Computed values

formula & symmetry & method & atomic volume [A^3/atom] \\
\hline
YAlAs$_2$ & P4/mmm & PBEsol & 21.8 \\